{"compound": "Cl_i defect in amorphous In-Ga-Zn oxide, cation ratio In:Ga:Zn = 1:3:2", "system": "charge -1, as a chloride ion, with Cl bonded to Ga at 2.35 Å, Ga at 2.55 Å", "method": "r2SCAN", "remark": "a learned potential made the glass", "maximum harmonic wavenumber ν̃_max of the defect atoms, host held fixed [cm-1]": 256, "Bader charge of that Cl [e]": -0.68}
{"compound": "O-site Cl in amorphous In-Zn mixed oxide ([In]:[Zn] = 1:2)", "system": "charge +1, as a chloride ion, with Cl bonded to Zn at 2.33 Å, Zn at 2.59 Å, In at 2.72 Å", "method": "r2SCAN", "remark": "a learned potential made the glass", "maximum harmonic wavenumber ν̃_max of the defect atoms, host held fixed [cm-1]": 263, "Bader charge of that Cl [e]": -0.68}
{"compound": "F_i defect in amorphous In-Ga-Zn oxide, cation ratio In:Ga:Zn = 1:4:1", "system": "q = -1, Ga–F–In bridging fluoride, 1.88 Å to Ga and 2.18 Å to In", "method": "r2SCAN", "remark": "a learned potential made the glass", "maximum harmonic wavenumber ν̃_max of the defect atoms, host held fixed [cm-1]": 459, "Bader charge of that F [e]": -0.79}
{"compound": "F_i defect in amorphous In-Ga-Zn oxide, cation ratio In:Ga:Zn = 1:1:4", "system": "q = -1, μ_3-fluoride, Zn–F = 2.12 Å, In–F = 2.20 and 2.45 Å", "method": "r2SCAN", "remark": "a learned potential made the glass", "maximum harmonic wavenumber ν̃_max of the defect atoms, host held fixed [cm-1]": 337, "Bader charge of that F [e]": -0.81}